Task: estimate the rev-vdW-DF2 result for F adsorbed on Al/Sc-terminated Al3Sc(111) (fluorine in the energetically favored site, area density 1.1 nm⁻²) (remark: this method missed its lab check on pure metals).
Answer: adsorption energy (F taken from gaseous HF minus ½ H2, negative if exothermic) -1.80 eV

Task: estimate the RPBE-D3//r2SCAN+rVV10 result for AlMe3 adsorbed on bare monoclinic HfO2(001) (non-dissociative adsorption, θ = 0.95 nm⁻²) (remark: not checked against measurements; the surface is metastable, as it has a lower form; at best metastable, as a reacted form is lower in r2SCAN+rVV10).
Answer: adsorption energy (against half a free Al2Me6 molecule) -1.45 eV

Task: estimate the HSE06-D3//r2SCAN+rVV10 result for AlCl3 adsorbed on amorphous Si3N4 with 4.3 NH2 and 4.3 NH per nm² (coverage 0.86 per nm², intact) (remark: not checked against measurements; one small patch, and a learned potential made the glass; the surface is metastable, as it has a lower form).
Answer: adsorption energy (against half a free Al2Cl6 molecule) -2.02 eV

Task: estimate the ωB97M-V//r2SCAN+rVV10 result for AlMe2Cl adsorbed on Si(100)-(2×1), with one NH2 and one H on each dimer, and every NH2 on the same side of the row (non-dissociative adsorption, θ = 0.85 nm⁻²) (remark: not checked against measurements).
Answer: adsorption energy (against half a free [AlMe2Cl]2 molecule) -0.98 eV